SiO₂(101) (α-cristobalite, 4.9 single silanols/nm²), band of the C-H stretch of CH bonded to two C and O (3 modes per cell) at the reacting site after the step O-H* + Hf(OiPr)4 → O-Hf(OiPr)3* + iPrOH, cell area 1.6 nm²; DFT-PBEsol (remark: not checked against measurements; another conformer than in r2SCAN+rVV10; the product may have lower forms; rough, from few k-points); infrared intensity (per cell, summed over both in-plane directions) 150 km/mol